r2SCAN on r2SCAN+rVV10 geometries gives 2H-WSe2 (P63/mmc) with P on 6.25% of the Se sites (2.0×10²¹ cm⁻³) (bulk layered crystal, periodic array of neutral dopants, at the undoped r2SCAN+rVV10 lattice) (remark: not checked against measurements) a change in the hole Fermi energy due to spin-orbit coupling (measured down from the valence band edge, rigid-band undoped host, same hole count) of -0.028 eV.